Computed values

rhombohedral SrEu2V2O8 in No. 166 by r2SCAN meta-GGA => m(Eu) 6.59 Bohr magnetons, m(V) 0.13 Bohr magnetons